DFT results

r2SCAN+D3(BJ) gives KSrBiBr6 in P312 (remark: doubtful: it includes the strain energy of another functional's geometry) a heat of formation of -1.81 eV per atom. r²SCAN gives LaPtGa in P63/mmc a heat of formation of -1.10 eV per atom. GGA-PBEsol predicts that GaAl2As2Sb in P3m1 has a heat of formation of -0.26 eV per atom. HSE gives Mg2Pt3Zn3 in Amm2 (remark: doubtful: it includes the strain energy of another functional's geometry) a heat of formation of -0.74 eV per atom. RPA@r2SCAN gives MoIr in P4/mmm a heat of formation of -0.31 eV per atom. r2SCAN+SOC gives Y2HfP3 in P-3m1 a heat of formation of -1.73 eV per atom. HSE predicts that AgHfNbO5 in C2/c has a heat of formation of -2.61 eV per atom. mBEEF gives ScBiSe3 in P21/m a heat of formation of -1.07 eV per atom. GGA-PBEsol gives TiAgF6 in P-1 a heat of formation of -2.51 eV per atom. HSE gives SrLaAg2Sb2 in P-3m1 a heat of formation of -0.87 eV per atom. PET-OMat-S (machine-learned potential) gives Pd6FeCoAg4 in I4/mmm (remark: not the ground state) a heat of formation of -0.05 eV per atom. HSE gives Cd2Hg2S3Se in Amm2 (remark: doubtful: it includes the strain energy of another functional's geometry) a heat of formation of -0.49 eV per atom. HSE gives BeOsSi in I4mm a heat of formation of -0.64 eV per atom. HSE gives MgY2SnO6 in R-3 (remark: doubtful: it includes the strain energy of another functional's geometry) a heat of formation of -2.92 eV per atom. DFT-LDA predicts that Al3PO7 in R3m has a heat of formation of -3.10 eV per atom. DFT-LDA predicts that CsKPdC2 in P3m1 has a heat of formation of 0.07 eV per atom.